Computed values

r²SCAN on HSE06 geometries predicts that the oxygen-carbon pair (O<sub>i</sub>–C<sub>Al</sub>) in α-aluminium oxide (charge +2, spin 1/2, about C1 symmetry, nucleus: Al with 6 O at 1.85 to 1.99 Å, 1.86 Å from the atom with the most spin) has a ²⁷Al quadrupolar coupling constant of 2.84 MHz and a net spin within the atom's Voronoi cell of -0.004 electrons.